Computed values

- NbVFe2Sb2 [P-4m2]: MS-B86bl energy of mixing ΔE_mix (reference states: NbFeSb and VFeSb, both in space group F-43m) 12.24 meV per atom